Calculated properties

| compound | symmetry | system | functional | volume [Å³/atom] |
|---|---|---|---|---|
| AsNiTe | P213 | - | r²SCAN | 18.7 |
| Ag2SiSe3 | Cmc21 | - | r²SCAN+rVV10 | 24.2 |
| CuFeS4Si | I-4 | - | r²SCAN | 19.5 |
| AlPSeZn | R3m | - | r²SCAN+rVV10 | 21.3 |
| GaAlP2 | Pna21 | - | r²SCAN | 20.4 |
| Ni2Pt | C2/m | - | r²SCAN | 12.5 |
| AlSe2 | P-3m1 | - | r²SCAN+rVV10 | 20.8 |
| BCd11LiO24Zn11 | P1 | - | B3LYP | 13.8 |
| spinel Li2MgO8Ti3 | - | - | GGA-PBEsol | 10.4 |
| Lu3Y3MoSb2 | P-62m | - | r²SCAN | 26.9 |
| CaSc2Te4 | Pnma | - | r²SCAN | 30.1 |
| CuK7Si8 | Pa-3 | - | r²SCAN | 29.7 |
| Bi5GaO21Si6 | P1 | - | B3LYP | 14.0 |
| K4Se9Ta2 | P1 | - | r²SCAN | 33.0 |
| Ca2GaGe4NiY4 | P21/m | - | r²SCAN | 23.1 |
| Li27O13 | Fm-3m | NM calculation | r²SCAN | 8.2 |